First-principles data

crystal  system  functional  remark  result
Σ3 symmetric tilt grain boundary in fcc Au with boundary plane (111) and tilt axis [1-10]  uniaxial strain along the GB normal at 0 K with no lateral strain, 12-site bicrystal supercell, shortest dimension 2.9 Å, 14 Å between GBs, E_cut = 450 eV, zero strain at the clean bicrystal length, positive in tension  r²SCAN  -  normal stress σ_n (ε = 0%) -0.5 GPa; normal stress σ_n (ε = 3%) 4.6 GPa; normal stress σ_n (ε = 6%) 8.1 GPa; normal stress σ_n (ε = 9%) 10.6 GPa
additional N atom in a-Ru₇₀Ta₃₀  in one cell, at the highest saddle of the easiest endless path, with nearby atoms Ru 1.99, Ru 2.07, Ru 2.07, Ta 2.09, Ta 2.09, Ta 2.66 Å away, without zero-point energy  r²SCAN  not checked against measurements; for H in metallic glasses such barriers are mostly above the measured ones; a learned potential made the glass  energy barrier to permeation per permeating atom measured from gas-phase N₂ 0.29 eV; activation barrier for diffusion 1.77 eV